r²SCAN+rVV10 run on Sn2SeS (P21/m) finished: highest lattice vibrational frequency = 270 1/cm, highest long-wavelength LO phonon frequency ω_LO = 270 1/cm, average phonon frequency ⟨ω⟩ = 128 1/cm, Debye temperature from the mean phonon frequency = 245 K, largest gap in the phonon spectrum = 14 1/cm, E_ZPE = 23.8 meV atom⁻¹